Computed values

MACE-MPA-0+D3(BJ) (machine-learned potential) run on YSc3Rh4Te4 [P-43m] finished: G_VRH = 52.63 GPa, Young's modulus (Voigt–Reuss–Hill average) = 139.7 GPa, max. Γ phonon freq. (computed cell) = 213.8 cm^-1, ΔE_mix vs. F4̄3m ScRhTe and F4̄3m YRhTe = 7.208 meV atom⁻¹, Hill-averaged Poisson ratio = 0.327, speed of sound (longitudinal, polycrystalline) = 5.168 km/s
MACE-MPA-0 (machine-learned potential) run on Rb2TlBr3 [Immm] finished: G_VRH = 6.22 GPa, Young's modulus (Voigt–Reuss–Hill average) = 16.05 GPa, Hill-averaged Poisson ratio = 0.291, speed of sound (longitudinal, polycrystalline) = 2.270 km/s, S-wave velocity of the polycrystalline material = 1.232 km/s, Debye temperature ΘD from the average sound velocity = 118.2 K
PET-OMat-S (machine-learned potential) run on BaHfAs2 [C2/m] finished: G_VRH = 37.51 GPa, Young's modulus (Voigt–Reuss–Hill average) = 94.34 GPa, Hill-averaged Poisson ratio = 0.258, speed of sound (longitudinal, polycrystalline) = 4.003 km/s, S-wave velocity of the polycrystalline material = 2.287 km/s, Debye temperature ΘD from the average sound velocity = 252.3 K
PET-OMat-S (machine-learned potential) run on YAuSi [No. 189] finished: G_VRH = 42.03 GPa, Young's modulus (Voigt–Reuss–Hill average) = 110.2 GPa, single-crystal elastic constant C11 = 141.8 GPa, single-crystal elastic constant C12 = 61.18 GPa, single-crystal elastic constant C13 = 81.99 GPa, single-crystal elastic constant C33 = 145.6 GPa
MACE-MPA-0 (machine-learned potential) run on Mg4FeRh5 [P4/mmm] finished: G_VRH = 63.30 GPa, Young's modulus (Voigt–Reuss–Hill average) = 162.3 GPa, single-crystal elastic constant C11 = 197.4 GPa, single-crystal elastic constant C12 = 91.18 GPa, single-crystal elastic constant C13 = 93.10 GPa, single-crystal elastic constant C33 = 169.9 GPa
SevenNet-0 (machine-learned potential) run on CaAg₂S₂ [No. 164] finished: G_VRH = 18.94 GPa, Young's modulus (Voigt–Reuss–Hill average) = 51.16 GPa, single-crystal elastic constant C11 = 80.29 GPa, single-crystal elastic constant C12 = 46.85 GPa, single-crystal elastic constant C13 = 44.28 GPa, single-crystal elastic constant C33 = 82.47 GPa
EAM (force field) run on Zr₄Cu₃ [No. 139] finished: G_VRH = 44.67 GPa, Young's modulus (Voigt–Reuss–Hill average) = 114.6 GPa, single-crystal elastic constant C11 = 155.5 GPa, single-crystal elastic constant C12 = 62.58 GPa, single-crystal elastic constant C13 = 64.02 GPa, single-crystal elastic constant C33 = 110.4 GPa
SevenNet-0 (machine-learned potential) run on Ti₆Ru₄CuRh [No. 139] finished: G_VRH = 36.73 GPa, Young's modulus (Voigt–Reuss–Hill average) = 103.1 GPa, max. Γ phonon freq. (computed cell) = 240.5 cm^-1, ΔE_mix vs. P4/mmm Ti₃Ru₂Cu and P4/mmm Ti₃Ru₂Rh = 3.111 meV atom⁻¹, Hill-averaged Poisson ratio = 0.403, speed of sound (longitudinal, polycrystalline) = 5.307 km/s
hybrid DFT (HSE06) run on In₂Al₂PSbAs₂ [No. 35] finished: G_VRH = 35.07 GPa, Young's modulus (Voigt–Reuss–Hill average) = 89.11 GPa, ΔE_mix vs. Cmm2 In₂Al₂PAs₃ and Cmm2 In₂Al₂PSb₃ = 18.95 meV atom⁻¹, Hill-averaged Poisson ratio = 0.270, Vickers hardness (empirical model) = 5.296 GPa, speed of sound (longitudinal, polycrystalline) = 4.908 km/s
PET-OMat-S+D3(BJ) (machine-learned potential) run on Mg₁₀SeSTe₈ [No. 21] finished: G_VRH = 11.73 GPa, Young's modulus (Voigt–Reuss–Hill average) = 32.09 GPa, max. Γ phonon freq. (computed cell) = 316.8 cm^-1, ΔE_mix vs. I4̄m2 Mg₅STe₄ and I4̄m2 Mg₅SeTe₄ = -0.154 meV atom⁻¹, Hill-averaged Poisson ratio = 0.367, speed of sound (longitudinal, polycrystalline) = 3.896 km/s
DFT (PBEsol) run on ordered Rb₀.₈K₀.₂H [No. 166] finished: G_VRH = 9.36 GPa, Young's modulus (Voigt–Reuss–Hill average) = 22.57 GPa, single-crystal elastic constant C11 = 24.54 GPa, single-crystal elastic constant C12 = 6.31 GPa, single-crystal elastic constant C13 = 7.41 GPa
DFT (PBEsol) run on CsAgO [No. 139] finished: G_VRH = 9.01 GPa, Young's modulus (Voigt–Reuss–Hill average) = 24.07 GPa, single-crystal elastic constant C11 = 40.58 GPa, single-crystal elastic constant C12 = 17.12 GPa, single-crystal elastic constant C13 = 14.71 GPa, single-crystal elastic constant C33 = 46.47 GPa
PET-OMat-S+D3(BJ) (machine-learned potential) run on InGa₂Te₂Se [No. 8] finished: G_VRH = 12.24 GPa, Young's modulus (Voigt–Reuss–Hill average) = 31.12 GPa, Hill-averaged Poisson ratio = 0.272
PET-OMat-S (machine-learned potential) run on In₅NP₃As [No. 160] finished: G_VRH = 29.61 GPa, Young's modulus (Voigt–Reuss–Hill average) = 76.46 GPa, single-crystal elastic constant C11 = 102.0 GPa, single-crystal elastic constant C12 = 41.11 GPa, single-crystal elastic constant C13 = 34.62 GPa, single-crystal elastic constant C33 = 125.7 GPa
MACE-MPA-0 (machine-learned potential) run on Th₂NSbO [No. 119] finished: G_VRH = 53.33 GPa, Young's modulus (Voigt–Reuss–Hill average) = 135.3 GPa, single-crystal elastic constant C11 = 186.8 GPa, single-crystal elastic constant C12 = 62.70 GPa, single-crystal elastic constant C13 = 53.78 GPa, single-crystal elastic constant C33 = 166.8 GPa
MACE-MPA-0 (machine-learned potential) run on Mn₂Ta₂O₇ [No. 12] (remark: not the ground state) finished: G_VRH = 29.72 GPa, Young's modulus (Voigt–Reuss–Hill average) = 81.28 GPa, Hill-averaged Poisson ratio = 0.368, speed of sound (longitudinal, polycrystalline) = 4.923 km/s, S-wave velocity of the polycrystalline material = 2.252 km/s, Debye temperature ΘD from the average sound velocity = 306.1 K
PET-OMat-S (machine-learned potential) run on AgCu [No. 166] finished: G_VRH = 28.30 GPa, Young's modulus (Voigt–Reuss–Hill average) = 77.97 GPa, single-crystal elastic constant C11 = 160.4 GPa, single-crystal elastic constant C12 = 92.45 GPa, single-crystal elastic constant C13 = 71.91 GPa, single-crystal elastic constant C33 = 163.4 GPa
Stillinger-Weber (force field) run on Cd₂Hg₂Zn₄SeS₇ [No. 6] finished: G_VRH = 32.18 GPa, Young's modulus (Voigt–Reuss–Hill average) = 84.72 GPa, max. Γ phonon freq. (computed cell) = 446.5 cm^-1, ΔE_mix vs. R3m CdHgZn₂S₄ and R3m CdHgZn₂Se₄ = 1.212 meV atom⁻¹, Hill-averaged Poisson ratio = 0.316, speed of sound (longitudinal, polycrystalline) = 4.688 km/s
EAM (force field) run on Fe₃Pt₄Ni₂ [No. 12] finished: G_VRH = 36.30 GPa, Young's modulus (Voigt–Reuss–Hill average) = 102.1 GPa, Hill-averaged Poisson ratio = 0.407, speed of sound (longitudinal, polycrystalline) = 3.820 km/s, S-wave velocity of the polycrystalline material = 1.515 km/s, Debye temperature ΘD from the average sound velocity = 220.7 K
DFT (PBEsol) run on MgSnZn₂O₄ [No. 8] finished: G_VRH = 24.80 GPa, Young's modulus (Voigt–Reuss–Hill average) = 68.23 GPa, Hill-averaged Poisson ratio = 0.376, speed of sound (longitudinal, polycrystalline) = 4.790 km/s, S-wave velocity of the polycrystalline material = 2.136 km/s
MACE-MPA-0 (machine-learned potential) run on CaYAgS3 [P21/m] (remark: doubtful: the cell is unstable against strain in DFT) finished: G_VRH = 24.35 GPa, Young's modulus (Voigt–Reuss–Hill average) = 63.48 GPa, Hill-averaged Poisson ratio = 0.303, speed of sound (longitudinal, polycrystalline) = 4.603 km/s, S-wave velocity of the polycrystalline material = 2.446 km/s, Debye temperature ΘD from the average sound velocity = 287.6 K
SevenNet-l3i5 (machine-learned potential) run on LaNi2Ga [R-3m] finished: G_VRH = 30.10 GPa, Young's modulus (Voigt–Reuss–Hill average) = 81.47 GPa, single-crystal elastic constant C11 = 146.1 GPa, single-crystal elastic constant C12 = 72.32 GPa, single-crystal elastic constant C13 = 64.80 GPa, single-crystal elastic constant C33 = 138.2 GPa
SevenNet-l3i5 (machine-learned potential) run on Co6Mg3AlSi2 [Immm] finished: G_VRH = 46.17 GPa, Young's modulus (Voigt–Reuss–Hill average) = 125.6 GPa, max. Γ phonon freq. (computed cell) = 325.3 cm^-1, ΔE_mix vs. Fm3̄m Co₂MgSi and Fm3̄m Co₂MgAl = -20.20 meV atom⁻¹, Hill-averaged Poisson ratio = 0.360, speed of sound (longitudinal, polycrystalline) = 5.966 km/s
SevenNet-l3i5 (machine-learned potential) run on Ni₂PtAgCu₄ [No. 25] finished: G_VRH = 44.83 GPa, Young's modulus (Voigt–Reuss–Hill average) = 122.3 GPa, max. Γ phonon freq. (computed cell) = 247.2 cm^-1, ΔE_mix vs. Pmm2 Ni₃AgCu₄ and Pmm2 Pt₃AgCu₄ = 4.406 meV atom⁻¹, Hill-averaged Poisson ratio = 0.364, speed of sound (longitudinal, polycrystalline) = 4.384 km/s